DFT results

PBEsol predicts that monoclinic Y3BiTa2O12 (yttrium bismuth tantalum oxide) [P2/c, #13] has a ΔHf of -2.92 eV/atom.
r²SCAN+rVV10 gives hexagonal Cd(0001)/cubic BP(110) a shortest nearest-neighbor distance across the interface of 2.36 angstrom and an interfacial dipole of -1.66 eV.
r²SCAN+rVV10 with HSE06 band edges gives cubic Au(110) on a cubic ScF3(110) substrate, coincidence cell 2 (remark: this method failed a lab check: a barrier's change between two metals on one substrate) an n-type Schottky barrier of 2.38 eV and a p-type Schottky barrier of 6.42 eV.
r²SCAN+rVV10 predicts that tetragonal Ba2SnO4(001)/orthorhombic BaZnF4(010) has an interface separation energy of 0.772 J/m², a shortest nearest-neighbor distance across the interface of 2.52 angstrom and an interfacial dipole of -1.10 eV.
r²SCAN+rVV10 gives cubic PdCu3(111)/cubic C(111), coincidence cell 4 a shortest nearest-neighbor distance across the interface of 2.02 angstrom.
r²SCAN+rVV10 with HSE06 band edges gives the cubic SrF2(110)/orthorhombic ZnCl2(010) interface a barrier height for holes going from SrF2 to ZnCl2 of -1.58 eV and a barrier height for electrons going from ZnCl2 to SrF2 of 1.92 eV.
HSE06+SOC predicts that an In0.5625Ga0.4375As/In0.3125Ga0.6875As heterostructure, strained to InP (001) has a barrier height for electrons going from In0.5625Ga0.4375As to In0.3125Ga0.6875As of 0.0465 eV, a barrier height for holes going from In0.5625Ga0.4375As to In0.3125Ga0.6875As of -0.0585 eV, a calculated energy gap of In0.5625Ga0.4375As of 0.601 eV and a calculated energy gap of In0.3125Ga0.6875As of 0.589 eV.
HSE06+SOC predicts that a GaN/In0.125Al0.625Ga0.25N heterostructure, strained to GaN (0001) has a barrier height for electrons going from GaN to In0.125Al0.625Ga0.25N of 0.345 eV, a calculated energy gap of GaN of 3.22 eV and a calculated energy gap of In0.125Al0.625Ga0.25N of 3.82 eV.
r²SCAN+rVV10 gives hexagonal WSe2(0001)/rhombohedral GeSb2Te4(0001) an interface separation energy of 0.282 J/m², a shortest nearest-neighbor distance across the interface of 3.59 angstrom and an interfacial dipole of -0.0138 eV.
HSE06+SOC predicts that Zn0.6875Cd0.3125Se/Cd0.75Mg0.25Se on CdS0.8125Se0.1875(001) has a barrier height for electrons going from Zn0.6875Cd0.3125Se to Cd0.75Mg0.25Se of -0.172 eV, a barrier height for holes going from Zn0.6875Cd0.3125Se to Cd0.75Mg0.25Se of 0.191 eV, a calculated energy gap of Zn0.6875Cd0.3125Se of 1.80 eV and a calculated energy gap of Cd0.75Mg0.25Se of 1.81 eV.
r²SCAN+rVV10 gives P42/mnm SnO2(101) on Cmc21 Al4CO4(010) an interface separation energy of 2.10 J/m², a shortest nearest-neighbor distance across the interface of 1.83 angstrom and an interfacial dipole of 0.144 eV.
r²SCAN+rVV10 with HSE06 band edges gives cubic Al(100) on a tetragonal AgIn5Se8(001) substrate (remark: this method failed a lab check: a barrier's change between two metals on one substrate) an n-type Schottky barrier of -0.0965 eV and a p-type Schottky barrier of 1.28 eV.
r²SCAN+rVV10 with HSE06 band edges predicts that Pm-3m TiRe(110) on Fm-3m MgO(100) (remark: this method failed a lab check: a barrier's change between two metals on one substrate) has an n-type Schottky barrier of 3.04 eV and a p-type Schottky barrier of 3.65 eV.
r²SCAN with HSE06 band edges predicts that CoSi on GaSb(110) (remark: this method failed a lab check: a barrier's change between two contacts on one III–V crystal; this method failed a lab check: a barrier's change between two nitrides or other such compounds on Si or Ge) has an n-type Schottky barrier of 0.251 eV and a p-type Schottky barrier of 0.286 eV.
r²SCAN+rVV10 gives hexagonal Ti3Al(10-10)/cubic CuI(100), coincidence cell 2 (remark: this method failed a lab check: work of separation) an interface separation energy of 1.85 J/m².
r2SCAN predicts that Zn5Si2O8(O2) [C2221] has a volume of 12.3 Å^3/atom.
r²SCAN+rVV10 predicts that Pnma SrTa2O6(001) on F-43m CdTe(110) has an interface separation energy of 0.436 J/m², a shortest nearest-neighbor distance across the interface of 2.31 angstrom and an interfacial dipole of -0.437 eV.
r²SCAN with HSE06 band edges predicts that Ir on amorphous Al2O3 (remark: a learned potential made the glass; doubtful) has a p-type Schottky barrier of 3.51 eV.
r²SCAN+rVV10 with HSE06 band edges gives the orthorhombic Sb2Se3(100)/orthorhombic Bi2S3(100) interface a barrier height for holes going from Sb2Se3 to Bi2S3 of 0.498 eV and a barrier height for electrons going from Bi2S3 to Sb2Se3 of 0.213 eV.
r²SCAN+rVV10 with HSE06 band edges gives the cubic GaP(110)/orthorhombic InGaN2(100) [wurtzite (11-20)] interface a barrier height for holes going from GaP to InGaN2 of 0.285 eV and a barrier height for electrons going from InGaN2 to GaP of 0.903 eV.
r2SCAN predicts that cubic Hf6Al2O (hafnium aluminum oxide) [Fm-3m, #225] has a magnetic moment per atom of 0.00 μ_B/atom.
r²SCAN+rVV10 with HSE06 band edges gives Fd-3m TiW(100) [bcc (100)] on I222 Ag2BaSnS4(001) (remark: this method failed a lab check: a barrier's change between two metals on one substrate) an n-type Schottky barrier of 1.14 eV and a p-type Schottky barrier of 0.184 eV.
HSE06+SOC gives a Si/Ge0.96875Sn0.03125 heterostructure, strained to Si0.95Ge0.05 (001) a barrier height for electrons going from Si to Ge0.96875Sn0.03125 of 0.409 eV, a barrier height for holes going from Si to Ge0.96875Sn0.03125 of -1.10 eV, a calculated energy gap of Si of 1.09 eV and a calculated energy gap of Ge0.96875Sn0.03125 of 0.395 eV.
r²SCAN+rVV10 predicts that monoclinic MoO2(010)/TiO2(101) [P42/mnm], coincidence cell 2 (remark: this method failed a lab check: work of separation) has an interface separation energy of 2.51 J/m².
r2SCAN predicts that MgHf2InB4 [Pmm2] has a crystallographic density Dx of 8.75 g/cm³, a cohesive energy of the solid of 5.83 eV/atom and an electronic density of states at the Fermi level N(EF) of 0.276 per eV per atom.
r²SCAN+rVV10 with HSE06 band edges gives the tetragonal CuInS2(110)/hexagonal Si3N4(10-10) interface a barrier height for holes going from CuInS2 to Si3N4 of 1.73 eV and a barrier height for electrons going from Si3N4 to CuInS2 of -2.87 eV.
r²SCAN+rVV10 gives W(110) [Im-3m]/cubic MgAl2O4(110) (remark: this method failed a lab check: work of separation) an interface separation energy of 1.80 J/m².
r²SCAN+rVV10 gives cubic Pt(111)/cubic CdF2(111) a shortest nearest-neighbor distance across the interface of 2.33 angstrom and an interfacial dipole of 0.127 eV.
HSE06+SOC predicts that a Zn0.1875Cd0.8125Se/Zn0.125Cd0.1875Mg0.6875Se heterostructure, strained to InP (001) has a barrier height for electrons going from Zn0.1875Cd0.8125Se to Zn0.125Cd0.1875Mg0.6875Se of 0.830 eV, a barrier height for holes going from Zn0.1875Cd0.8125Se to Zn0.125Cd0.1875Mg0.6875Se of 0.565 eV, a calculated energy gap of Zn0.1875Cd0.8125Se of 1.46 eV and a calculated energy gap of Zn0.125Cd0.1875Mg0.6875Se of 2.85 eV.
r²SCAN+rVV10 gives monoclinic HfZrO4(10-2) [ferroelectric hafnia (210)]/orthorhombic NaAlF4(010) an interface separation energy of 0.703 J/m², a shortest nearest-neighbor distance across the interface of 2.17 angstrom and an interfacial dipole of 1.11 eV.
r²SCAN+rVV10 with HSE06 band edges predicts that the cubic CsF(100)/tetragonal BaO2(001) interface has a barrier height for holes going from CsF to BaO2 of -1.99 eV and a barrier height for electrons going from BaO2 to CsF of 1.50 eV.
r²SCAN+rVV10 gives hexagonal GaN(0001)A/trigonal MgO2H2(0001), coincidence cell 2 a shortest nearest-neighbor distance across the interface of 1.98 angstrom.